Calculated properties

GaTlF6 (space group No. 148)
functional: WC
remark: doubtful: it includes the strain energy of another functional's geometry
formation energy: -2.2 eV/atom

Pb3MgS2Se2 (space group No. 166)
functional: GGA-PBEsol
formation energy: -0.7 eV/atom

ScNbO4 (space group Cmmm)
functional: SevenNet-l3i5 (machine-learned potential)
formation energy: -3.0 eV/atom

AuAg (space group P21/m)
functional: r2SCAN meta-GGA
formation energy: -0.1 eV/atom
measured: Ag0.5Au0.5 (alloy, Fm-3m): formation enthalpy = -0.95 kcal/mol (solid solution)

Ti3Te4 (space group C2/m)
functional: DFT-LDA
remark: doubtful: it includes the strain energy of another functional's geometry
formation energy: -0.8 eV/atom

Bi3SbSTe5 (space group No. 160)
functional: r2SCAN+D4
remark: doubtful: it includes the strain energy of another functional's geometry
formation energy: -0.3 eV/atom

Cr3IrN (space group Pm-3m)
functional: r2SCAN meta-GGA
remark: doubtful
formation energy: -0.2 eV/atom

As2OS2 (space group C2/m)
functional: DFT-LDA
remark: doubtful: it includes the strain energy of another functional's geometry
formation energy: -0.6 eV/atom

MnRh4CuGa2 (space group P4/mmm)
functional: DFT-LDA
formation energy: -0.4 eV/atom

Lu4CGa2 (space group I4/mmm)
functional: mBEEF
formation energy: -0.5 eV/atom

Sn2InNi4Sb (space group No. 139)
functional: PET-OMat-S (machine-learned potential)
formation energy: 0.1 eV/atom

Zn2Cd2STe3 (space group No. 160)
functional: PET-OMAD-S (machine-learned potential)
formation energy: -0.4 eV/atom

Ga2Ir2Ge (space group No. 164)
functional: RPA@r2SCAN
formation energy: -0.3 eV/atom

AlAg4Ca5 (space group No. 123)
functional: GGA-PBEsol
formation energy: -0.3 eV/atom

RuAu2O2F4 (space group C2/m)
functional: SOGGA
remark: doubtful: it includes the strain energy of another functional's geometry
formation energy: -0.8 eV/atom

GaAlPd5Ca (space group No. 63)
functional: PET-OMat-S (machine-learned potential)
formation energy: -0.7 eV/atom